Computed values

## cubic barium stannate (space group Pm-3m), -1.5% [001] uniaxial strain
GGA-PBE results
strain energy per atom: 2.430 meV/atom
σ (uniaxial, tension positive): -3.485 GPa

## Pt3Cd3SnSb (space group Pm), +2% isotropic strain within the (100) plane
GGA-PBE results
strain energy per atom: 4.415 meV/atom
mean in-plane stress σ∥ (positive = tensile): 1.775 GPa